We ran DFT-r2SCAN on Mg<sub>2</sub>VB<sub>5</sub>(130) surface (Cmcm) and found that its surface energy is 2.0 J/m².
We ran DFT-r2SCAN on Co<sub>5</sub>SiB<sub>2</sub>(103) surface (I4/mcm) and found that its surface energy is 2.5 J/m².
We ran DFT-r2SCAN on the (0001) surface of Zn4HfTe6 (P-3m1) and found that its surface energy is 0.0 J/m².
When the (211) surface of Ba4GeTe2 (I-42d) is calculated with r2SCAN+rVV10 (remark: may be polar), the surface energy is 0.6 J/m².